DFT results

Q: What does DFT-LDA give for wurtzite BP (P63mc) (+0.75% biaxial strain in the (11-20) plane)?
A: The lowest optical-branch frequency at the BZ center (negative for an imaginary mode) is 214.4 cm^-1.

Task: estimate the BLYP result for LaNi2As2 (I4/mmm) (-1.5% biaxial strain in the (001) plane).
Answer: density of states within about 0.2 eV of the Fermi energy 0.586 states/eV per atom

Task: estimate the HSE06 hybrid DFT result for Zr4RhGe (I422).
Answer: C33 158.5 GPa, C44 40.30 GPa, Poisson's ratio (Voigt–Reuss–Hill average) 0.385, longitudinal wave velocity of the polycrystalline aggregate 4.817 km s⁻¹, polycrystalline transverse sound velocity 2.082 km s⁻¹ and θD from elastic constants 259.4 K

Task: estimate the r2SCAN+D3(BJ)-ATM result for orthorhombic Ti3WO8 (Immm).
Answer: E_form -3.00 eV per atom